First-principles data

According to SevenNet-0 (machine-learned potential), Ti2ZrCN2 (space group I4/mmm, no. 139) (-1.5% equibiaxial strain in (110)) has a total energy per atom referenced to zero strain of 10.28 meV/atom and a mean in-plane normal stress in the tension-positive convention of -10.36 GPa.
At the DFT-PBEsol level, PtNiSi2 (space group Pmn21) (-3% uniaxial strain along [010]) shows a longest Ni bond length in the first coordination shell of 2.824 Å and a mean transverse strain ε_trans of 1.062 %.